Sc4NiIr2 (R-3m)
functional: r2SCAN meta-GGA
wavelength of the dip in reflectivity: 430 nm
reflectivity at the dip: 37 %

Ca2AuO2Cl (R-3m)
functional: r2SCAN meta-GGA
closest Au–O contact distance: 2.01 Å
closest Ca–O contact distance: 2.24 Å
closest Ca–Cl contact distance: 2.98 Å

Ba4Pt2Ag5 (P2/m)
functional: r2SCAN meta-GGA
optical absorption per unit volume of a small spherical particle in water between 400 and 700 nm: 22 μm²/μm³
optical absorption per unit volume of a small spherical particle in water between 700 and 1350 nm: 8.2 μm²/μm³

Sr2AgIn5 (Cmcm)
functional: r2SCAN meta-GGA
average Bader charge of Sr: 1.37 e
average Bader charge of Ag: -0.84 e
average Bader charge of In: -0.38 e

Rb4RhTeCl12 (P4/mmm)
functional: r2SCAN meta-GGA
average spin moment per Rh atom including induced moments: 0.77 Bohr magnetons

NbNi5Cu2 (I4/mmm)
functional: r2SCAN meta-GGA
C11: 292 GPa
C12: 161 GPa
C13: 176 GPa
C33: 260 GPa
C44: 117 GPa
C66: 114 GPa

ZrV2B4 (Immm)
functional: r2SCAN meta-GGA
R(450 nm): 47 %
R(550 nm): 51 %
R(633 nm): 54 %
R(650 nm): 54 %

Hf3NbMn4 (Pmmm)
functional: r2SCAN meta-GGA
magnitude of the Hf spin magnetic moment with spin-orbit coupling: 0.31 Bohr magnetons
magnitude of the Nb spin magnetic moment with spin-orbit coupling: 1.04 Bohr magnetons
net μ_spin (SOC): 6.04 μB per formula unit

SrSiN2 (I-42d)
functional: r2SCAN shifted to the HSE06 gap
threshold energy for direct absorption of 1 per micrometer: 4.85 eV
calculated energy difference ΔE (absorption onset minus band gap): 0.21 eV
threshold energy for direct absorption of 10 per micrometer: 5.06 eV
coefficient of direct absorption for 589 nm light: 0.00 per μm
ideal solar cell efficiency for a 0.5 μm thick absorber with direct absorption only: 0.0 %

Ca2Pt3InGe4 (P-4m2)
functional: r2SCAN meta-GGA
ε′(633 nm): -3.0
dielectric loss factor ε″ at 633 nm wavelength: 11

KHg2CoO4 (I222)
functional: HSE06 hybrid DFT
calculated lowest direct bandgap: 2.45 eV
bandgap calculated with spin–orbit coupling (SOC): 2.22 eV

Ca8Cu3In4N5 (Immm)
functional: r2SCAN meta-GGA
copper 3d occupation number per atom: 9.5
E_F-referenced center of mass of the occupied Cu 3d partial DOS: -3.41 eV
indium 5s occupation number per atom: 1.4
E_F-referenced center of mass of the occupied In 5s partial DOS: -5.00 eV
indium 5p occupation number per atom: 2.3
E_F-referenced center of mass of the occupied In 5p partial DOS: -2.45 eV

Sc5Rh2Ga5 (Immm)
functional: r2SCAN meta-GGA
shear modulus: 59.6 GPa
elastic modulus: 151 GPa
Poisson's ratio ν: 0.26
mass density: 6.00 g cm⁻³
bulk modulus of elasticity: 106 GPa
universal anisotropy factor A_U: 0.21

C22H30N4O2 (P-1)
functional: r2SCAN+rVV10
nitrogen 2p occupation number per atom: 3.2
mean energy of the filled nitrogen 2p states measured from the valence band edge: -5.01 eV

ZnSnSbP (I212121)
functional: r2SCAN+rVV10
ΔH_f: -0.12 eV atom⁻¹

Cs4SrSn3Te9 (R3)
functional: r2SCAN+rVV10
volume: 42.3 Å^3/atom